DFT results

Q: What does r2SCAN+rVV10 give for the band of the rock of CH3 bonded to N (the 2nd highest in wavenumber of 3 such; 3 modes per cell) at the reacting site after the step La-O-H* + Hf(NMe2)4 → La-O-Hf(NMe2)3* + HNMe2 (earlier: LaCp3 binds at O-H and loses Cp as CpH, then H2O replaces the grafted group's Cp with OH, releasing CpH (twice)) on α-cristobalite SiO2(101) with 4.9 single silanols per nm² (1.6 nm² cell) (remark: not checked against measurements; other bonds also changed, which the equation doesn't show; the product may have lower forms)?
A: The per-cell infrared absorption intensity for light polarized normal to the surface is 4.0 km/mol.